compound	case	method	remark	result
Si(100)-(2×1):OH,H (1 OH + 1 H per dimer, all OH on one side of the row)	reaction O-H* + SiCl4 → O-SiCl3* + HCl (first ligand exchange), simulation cell of area 1.18 nm²	r2SCAN+rVV10	-	new Si-O bond length in the product 1.59 Å
α-quartz SiO2(0001) surface with 9.7 F atoms/nm²	etch step (*O)2SiF2 + H2O(g) → (*O)SiF2(OH) + *OH (H2O breaking the Si-O back bond), in-plane cell area of 1.44 nm²	r2SCAN+rVV10	-	new Si-O bond length in the product 1.62 Å; new O-H bond length in the product 0.98 Å
OH/NH-terminated β-Si3N4(0001) (6.0 OH/nm², 6.0 NH/nm²)	etch step (*N)2(*NH)Si(OH) + H2O(g) → (*N)2Si(OH)2···*NH2 (H2O adding across the Si-N back bond (to *NH), with a neighbouring group of the surface as the proton's relay), in-plane cell area of 1.50 nm²	r2SCAN+rVV10	the surface is metastable, as it has a lower form	new Si-O bond length in the product 1.77 Å; new O-H bond length in the product 0.99 Å; new N-H bond length in the product 1.03 Å
monoclinic HfO2(-111) with hydroxyl coverages of 2.3 OH/nm² (terminal) and 2.3 OH/nm² (bridging)	reaction O-H* + Si(nPr)(OMe)3 → O-Si(nPr)(OMe)2* + MeOH (first ligand exchange), surface supercell of 1.31 nm²	r2SCAN+rVV10	-	length of the newly formed Si-O bond in the product 1.71 Å
GaAs(110) fully covered by OH on the top Ga sites and H on the top As sites, one per site	reaction O-H* + SiMe3(NMe2) → O-SiMe3* + HNMe2 (first ligand exchange), surface supercell of 1.35 nm²	r2SCAN+rVV10	-	length of the newly formed Si-O bond in the product 1.64 Å
amorphous InGaZnO4 with 6.9 OH per nm²	reaction O-H* + SiH3(NiPr2) → O-SiH3* + HNiPr2 (first ligand exchange), 1.16 nm² cell	r2SCAN+rVV10	one patch of a glass that a learned potential made	length of the newly formed Si-O bond in the product 1.66 Å
uncovered (10-10) face of ZnO in the wurtzite structure	reaction SiMe3(NMe2) → SiMe3* + NMe2* (dissociative adsorption), surface supercell of 1.34 nm²	r2SCAN+rVV10	a structure isn't fully relaxed; charge probably enters the slab's conduction band, so it's sensitive to the k-mesh and method	length of the newly formed Si-O bond in the product 1.70 Å; length of the newly formed N-Zn bond in the product 1.89 Å
amorphous Si2N2O surface with 1.7 NH2/nm², 3.4 OH/nm² and 3.4 NH/nm²	etch step (*NH)2(*O)SiF + H2O(g) → (*NH)(*O)SiF(OH) + *NH2 (H2O breaking the Si-N back bond), initial-state bond distances at the Si site: 1.59 Å to F, 1.64 Å to O, 1.69 and 1.71 Å to N, with the 1.71 Å bond breaking, surface cell of 1.18 nm²	r2SCAN+rVV10	its edge-sharing tetrahedra may be unusually reactive; one patch of a glass that a learned potential made; one site of one small amorphous model; the surface is metastable, as it has a lower form	new Si-O bond length in the product 1.62 Å; new N-H bond length in the product 1.01 Å
hydroxylated α-Al2O3 substrate, (0001) face, bridging OH site density 15.3 nm⁻²	reaction O-H* + SiH3(NiPr2) → O-SiH3* + HNiPr2 (first ligand exchange), surface supercell of 1.37 nm²	r2SCAN+rVV10	-	length of the newly formed Si-O bond in the product 1.62 Å
Si0.5Ge0.5(100) 2×1 with a single H bonded to each dimer atom	etch step (*Ge)(*GeH)(*Si)SiH + H2O2(g) → (*Ge)(*Si)SiH(OH) + *GeH(OH) (H2O2 breaking the Si-Ge dimer bond), initial Si site coordination: 1 H at 1.49 Å + 1 Si at 2.36 Å + 2 Ge at 2.40/2.45 Å, A_cell = 1.22 nm²	r2SCAN+rVV10	one random arrangement of the alloy	new Si–O bond length in the product 1.63 Å; new Ge–O bond length in the product 1.83 Å